Computed values

- Cs6I8Pb (#148): r2SCAN+rVV10 calculated band gap 3.94 eV
- double perovskite La2LiO6Ta: r2SCAN elastic constant (C46) 4.5 GPa
- CFePtSc2 (#123): r2SCAN states at the Fermi level 0.60 per eV per atom
- AmBaBiCaO6 (#2): r2SCAN net magnetic moment 0.00 μB/atom
- CrSe4Ti (#10): r2SCAN+rVV10 (remark: metallic, and in good metals electrons carry most of the heat) bulk over shear modulus 2.34, longitudinal sound speed 3.30 km/s, transverse sound speed 1.72 km/s, mean sound speed 1.92 km/s, Debye temperature 205 K, minimum lattice thermal conductivity 0.48 W/(m K)
- Hf2Si (P63/mmc): r2SCAN volume 18.2 Å³/atom
- BrClCs2F8 (#71): r2SCAN mean electron effective mass 16.00 m_e
- C6H11N9O10 (#4): r2SCAN+rVV10 hole mass (along b) 5.6 m_e, hole mass (at 6° from c) 5.7 m_e, hole mass (at 6° from the normal to the bc plane) 21 m_e